First-principles data

PBE0-D3(BJ)/SMD//B3LYP-D4 with 12 explicit outer waters gives the aqueous equilibrium [Co(H2O)6]²⁺ + C3H4N2 ⇌ [Co(C3H4N2)(H2O)5]²⁺ + H2O (ligand, in any protonation state: imidazole) (remark: the same calculation in ωB97M-V/SMD missed its lab check; the method's mean absolute error on like measurements is 2.2 log units) a log K for binding at 25 °C of 4.6. r2SCAN-D4/SMD//B3LYP-D4 with no outer waters predicts that the complexation equilibrium [Mn(H2O)6]²⁺ + C2O4²⁻ ⇌ [Mn(C2O4)(H2O)4] + 2 H2O in water (ligand, in any protonation state: oxalate) (remark: the same calculation in ωB97M-V/SMD missed its lab check; the method's mean absolute error on like measurements is 8.8 log units) has a log K for binding at 25 °C of 13.3. PBE0-D3(BJ)/SMD//B3LYP-D4 with 12 explicit outer waters gives [InCl4(H2O)2]⁻ + Cl⁻ = [InCl5(H2O)]²⁻ + H2O (aqueous) (remark: the same calculation in ωB97M-V/SMD missed its lab check; the method's mean absolute error on like measurements is 2.2 log units) a log K for binding at 25 °C of -5.9. LC-ωPBE-D3(BJ)/SMD//B3LYP-D4 with no outer waters gives [Co(CH2N5)(H2O)5]⁺(aq) + CH2N5⁻(aq) ⇌ [Co(CH2N5)2(H2O)4](aq) + H2O (ligand, in any protonation state: 5-aminotetrazolate) (remark: the same calculation in ωB97M-V/SMD missed its lab check; the method's mean absolute error on like measurements is 8.8 log units) a log K for binding at 25 °C of 5.5. r2SCAN-D4/SMD//B3LYP-D4 with 12 explicit outer waters gives the binding of Cl⁻ to [TeCl4(H2O)2] in water to give [TeCl5]⁻ and 2 H2O (remark: the same calculation in ωB97M-V/SMD missed its lab check; the method's mean absolute error on like measurements is 1.9 log units) a log K for binding at 25 °C of -1.3. r2SCAN-D4/SMD//B3LYP-D4 with no outer waters gives the reaction [In(H2O)6]³⁺ + SO4²⁻ ⇌ [In(SO4)(H2O)5]⁺ + H2O in aqueous solution (ligand, in any protonation state: sulfate) (remark: the same calculation in ωB97M-V/SMD missed its lab check; the method's mean absolute error on like measurements is 8.8 log units) a log K for binding at 25 °C of 17.2. ωB97M-V/SMD//B3LYP-D4 with 12 explicit outer waters plus a DLPNO-CCSD(T) correction found without them gives the aqueous equilibrium [Au(H2O)4]³⁺ + C2H2N3⁻ ⇌ [Au(C2H3N3)(OH)(H2O)2]²⁺ + H2O (ligand, in any protonation state: 1,2,4-triazole) (remark: the same calculation in ωB97M-V/SMD missed its lab check; the method's mean absolute error on like measurements is 2.3 log units) a log K for binding at 25 °C of 23.8. ωB97M-V/SMD//B3LYP-D4 with 12 explicit outer waters gives the reaction of [Ag(H2O)4]⁺ with Cl⁻ in water to give dissolved [AgCl(H2O)3] and H2O (remark: this method missed its lab check; the method's mean absolute error on like measurements is 1.8 log units) a log K for binding at 25 °C of 2.0 and a ΔrG° at 25 °C of -11.4 kJ mol⁻¹. ωB97M-V/SMD//B3LYP-D4 with no outer waters predicts that the formation of [Mn(CH2N5)(H2O)5]⁺ from [Mn(H2O)6]²⁺ and CH2N5⁻ with release of H2O in aqueous solution (ligand, in any protonation state: 5-aminotetrazolate) (remark: this method missed its lab check; the method's mean absolute error on like measurements is 8.1 log units) has a log K for binding at 25 °C of 3.8 and a ΔrG° at 25 °C of -21.9 kJ mol⁻¹. ωB97M-V/SMD//B3LYP-D4 with 12 explicit outer waters predicts that the formation of [Ga(NO3)2(H2O)4]⁺ from [Ga(NO3)(H2O)5]²⁺ and NO3⁻ with release of H2O in aqueous solution (ligand, in any protonation state: nitrate) (remark: this method missed its lab check; the method's mean absolute error on like measurements is 1.8 log units) has a log K for binding at 25 °C of 0.4 and a ΔrG° at 25 °C of -2.3 kJ mol⁻¹. ωB97M-V/SMD//B3LYP-D4 with 12 explicit outer waters predicts that complex formation in water (C5H7O2⁻ + [Fe(H2O)6]³⁺ ⇌ [Fe(C5H7O2)(H2O)4]²⁺ + 2 H2O) (ligand, in any protonation state: acetylacetonate) (remark: this method missed its lab check; the method's mean absolute error on like measurements is 1.8 log units) has a log K for binding at 25 °C of 13.9 and a ΔrG° at 25 °C of -79.1 kJ mol⁻¹. DLPNO-CCSD(T)/CBS//B3LYP-D4 plus ωB97M-V/SMD solvation with no outer waters predicts that the ligand exchange reaction [Ga(H2O)6]³⁺ + H2PO2⁻ → [Ga(H2PO2)(H2O)5]²⁺ + H2O in water (ligand, in any protonation state: hypophosphite) (remark: the same calculation in ωB97M-V/SMD missed its lab check; the method's mean absolute error on like measurements is 9.5 log units) has a log K for binding at 25 °C of 13.8.